SevenNet-0 (machine-learned potential) run on PtPdTa6 (Pm-3), ε = +1.6% along [111], all other strain components zero finished: energy relative to the unstrained cell = 3.116 meV/atom, uniaxial stress, positive in tension = 3.546 GPa
MACE-MPA-0 (machine-learned potential) run on A15 SnNb3 (Pm-3n), uniaxially strained by +0.8% along [001] finished: energy relative to the unstrained cell = 0.664 meV/atom, uniaxial stress, positive in tension = 1.410 GPa
DFT-HSE06 run on gupeiite (Fe3Si), ε = -4.5% along [111], all other strain components zero (remark: doubtful) finished: energy relative to the unstrained cell = -30.20 meV/atom, uniaxial stress, positive in tension = -11.48 GPa
PET-MAD-S 1.6 (machine-learned potential) run on AlB2 (P6/mmm), shear strain of +2.4% between the [11-20] and [1-100] directions finished: energy relative to the unstrained cell = 3.256 meV/atom, shear stress = 5.196 GPa
EAM (force field) run on Cu3AlPt2TaTi (Pmm2), (001) in-plane biaxial strain of -3% (remark: doubtful: it relaxed to a cell whose proportions differ from the given one's by over 8%) finished: energy relative to the unstrained cell = 12.58 meV/atom, mean in-plane stress, positive in tension = -5.123 GPa
PET-OMat-S (machine-learned potential) run on Cu4Pt3 (R3m), (0001) in-plane biaxial strain of -1% finished: energy relative to the unstrained cell = 3.004 meV/atom, mean in-plane stress, positive in tension = -3.624 GPa
PET-OMat-S (machine-learned potential) run on Gd2BiO2 (I4/mmm), +3% shear strain between [001] and [100] finished: energy relative to the unstrained cell = 1.424 meV/atom, shear stress = 0.724 GPa
GFN1-xTB (tight binding) run on Sn3Ge7Si2 (Cm), -1% biaxial strain in the (010) plane finished: energy relative to the unstrained cell = 1.760 meV/atom, mean in-plane stress, positive in tension = -0.985 GPa
SevenNet-0 (machine-learned potential) run on Cd2Pb3Se5 (R-3m), uniaxially strained by +2% along [11-20] finished: energy relative to the unstrained cell = 1.315 meV/atom, uniaxial stress, positive in tension = 0.767 GPa
DFT-PBEsol run on Mg2SnSiN4 (I-4), -4.5% biaxial strain in the (001) plane, other dimensions held finished: energy relative to the unstrained cell = 55.81 meV/atom, mean in-plane stress, positive in tension = -17.91 GPa
DFT (LDA) run on Ba5Ga5Sn (P-6m2), +3.6% biaxial strain in the (0001) plane (remark: doubtful) finished: energy relative to the unstrained cell = 13.77 meV/atom
CHGNet 0.3.0 (machine-learned potential) run on Mg5PdIn2 (I4/mmm), +0.5% biaxial strain in the (001) plane finished: energy relative to the unstrained cell = 0.062 meV/atom, mean in-plane stress, positive in tension = 0.094 GPa
DFT-r2SCAN run on InPd7 (I4/mmm), ε = -4.5% along [001], all other strain components zero (remark: doubtful) finished: energy relative to the unstrained cell = 22.41 meV/atom
PET-OMat-S+D3(BJ) (machine-learned potential) run on ordered Ta1.5Nb0.5O5 (Cm), (001) in-plane biaxial strain of -1.6% finished: energy relative to the unstrained cell = 9.414 meV/atom, mean in-plane stress, positive in tension = -6.079 GPa
PET-OMat-S (machine-learned potential) run on Ni2Pd (P-3m1), (0001) in-plane biaxial strain of +0.75% finished: energy relative to the unstrained cell = 1.534 meV/atom, mean in-plane stress, positive in tension = 2.575 GPa
PET-OMat-S (machine-learned potential) run on PbSr2B3P3O15 (C2), uniaxially strained by +1% along [100] finished: energy relative to the unstrained cell = 0.440 meV/atom, uniaxial stress, positive in tension = 1.153 GPa